DFT results

At the DFT (LDA) level, WMn2Ga [Fm-3m] shows a theoretical VBM–CBM gap of 0.0 eV. At the HISS level, Cl1 N2 Sr2 [C2/c, no. 15] (-3% isotropic strain within the (001) plane) shows a theoretical VBM–CBM gap of 0.0 eV. At the rev-vdW-DF2 level, Ta3NbRh4In2 [Amm2] (+1.6% biaxial strain in the (010) plane, other dimensions held) shows a theoretical VBM–CBM gap of 0.0 eV. At the rev-vdW-DF2 level, C1 N4 Zr5 [P-6m2, no. 187] shows a theoretical VBM–CBM gap of 0.0 eV.